Compound  Symmetry  Case  Functional  Remark  Result
Pd3In  Pmmn  (100) surface, 4.6 Å film  r²SCAN  -  E_surf 1.31 J/m2
CsVCl6  F-43m  (110) surface plane, 7.1 Å film  r²SCAN  -  EA 6.21 eV
Co2PdNi  P-6m2  (11-20) surface plane, 6.4 Å film  PBEsol  -  net magnetic moment μ 1.18 μ_B/atom
SrFe2OSe2  Pmmn  Na dopant on a Sr site (Na_Sr), 1 in 4  HSE06  not the ground state  calculated maximum gap around the Fermi energy 0.211 eV; calculated energy gap between occupied and unoccupied states 0.000 eV; net magnetic moment of the simulation cell (spin only) 33 μB; largest single-site spin moment (m_max) 3.632 μB